Calculated properties

Compound	Case	Method	Remark	Result
amorphous SiO2 surface with an OH density of 4.1 nm⁻²	reaction [C11H19O2]* + Ru(tmm)(CO)3 → [C11H19O2]Ru(tmm)(CO)2* + CO (Ru(tmm)(CO)3 = tricarbonyl(trimethylenemethane)ruthenium) at a full inhibitor layer of 2,2,6,6-tetramethyl-3,5-heptanedione (enol) (bound by Hthd + OH* → C11H19O2* + H2O; 1.4 per nm²), 1.45 nm² cell	ωB97M-V//r2SCAN+rVV10	not checked against measurements; an unconfirmed saddle; one patch of a glass that a learned potential made; the reference layer relaxed to a lower form; the slab has a lower form	E_TS relative to the separated reactants 1.80 eV; reaction barrier from the adsorbed state 2.39 eV
initially clean amorphous InGaZnO4 after adsorption of 12.0 HF/nm²	1.16 nm² cell	r2SCAN+rVV10	a rebuilt layer, which a real surface needn't reach; from a provisional projection; one patch of a glass that a learned potential made	⟨ICOHP⟩ of H–O bonds, added H bound to 1 O -9.19 eV; ICOBI_avg (H–O) for added H with 1 H–O bonds 0.73